* tetragonal Rb₂NbCl₄Br₂ (space group I4/mmm): DFT-r2SCAN lattice parameter a 7.219 Å, cell length c 10.35 Å, D_calc 3.482 g/cm^3, avg. NN distance rNN 2.716 Å, average bond length from Rb to its 12 closest atoms 3.628 Å
* chalcopyrite CdSnP₂, tin-site arsenic, 1 in 8: DFT-r2SCAN lattice parameter a 5.931 Å, cell length c 11.53 Å, avg. dopant–NN distance (4 neighbors) 2.433 Å, atomic volume change ΔΩ/Ω0 -0.668 %
* LaScP (space group I4/mmm), Zr substituting for Sc, 25% Zr: DFT-r2SCAN lattice parameter a 4.224 Å, cell length c 15.87 Å, avg. dopant–NN distance (8 neighbors) 2.901 Å, atomic volume change ΔΩ/Ω0 -0.364 %
* monoclinic ZrTi₂TaN₄ (space group P2/m), tantalum-site antimony, 1 in 4: DFT-r2SCAN lattice parameter a 5.378 Å, length of lattice vector b 3.108 Å, cell length c 5.395 Å, avg. dopant–NN distance (6 neighbors) 2.257 Å, atomic volume change ΔΩ/Ω0 2.192 %
* monoclinic ordered Ge₁.₅Si₁.₅N₄ (space group Cc): DFT-r2SCAN lattice parameter a 7.998 Å, length of lattice vector b 13.85 Å, cell length c 5.766 Å, D_calc 4.309 g/cm^3, avg. NN distance rNN 1.755 Å, cell angle beta (conventional cell) 90.60 °
* ScPdNi2 (space group P4/mmm), Cu substituting for Pd, 1 in 8: DFT-PBEsol lattice parameter a 3.772 Å, cell length c 3.706 Å, avg. dopant–NN distance (12 neighbors) 2.621 Å, atomic volume change ΔΩ/Ω0 -0.716 %
* tetragonal Cu₅AlP (space group P4/mmm): DFT-r2SCAN lattice parameter a 3.798 Å, cell length c 6.163 Å
* cubic MoFe₄Pt (space group F4̄3m), molybdenum-site lead, 1 in 4: DFT-r2SCAN (remark: doubtful) lattice parameter a 6.822 Å, avg. dopant–NN distance (16 neighbors) 2.907 Å, atomic volume change ΔΩ/Ω0 3.487 %
* palmierite-type Ba3Nb2O8 (space group R-3m), Hf substituting for Ba (4-fold site), 1 in 6: DFT-r2SCAN lattice parameter a 6.077 Å, cell length c 20.43 Å, avg. dopant–NN distance (4 neighbors) 2.062 Å, atomic volume change ΔΩ/Ω0 -3.864 %
* tetragonal Nb₂MnPd₉ (space group P4/mmm): DFT-r2SCAN lattice parameter a 3.928 Å, cell length c 11.81 Å
* Ta5W (space group Cmmm): DFT-r2SCAN lattice parameter a 4.635 Å, length of lattice vector b 13.99 Å, cell length c 3.265 Å, D_calc 17.08 g/cm^3, avg. NN distance rNN 2.810 Å, minimum interatomic distance 2.784 Å
* rhombohedral Al4C3 (space group R-3m), Ag substituting for Al (site 1 of 2), 1 in 16: DFT-r2SCAN lattice parameter a 3.348 Å, cell length c 25.33 Å, avg. dopant–NN distance (4 neighbors) 2.214 Å, atomic volume change ΔΩ/Ω0 2.455 %